Simulation summary

1. Mn2SCl2 in C2/m: DD-RSH-CAM calculated maximum bandgap in the neighbourhood of the Fermi energy 5.164 eV, calculated energy of the lowest unoccupied state relative to the highest occupied state 5.164 eV, maximum local spin moment 4.646 Bohr magnetons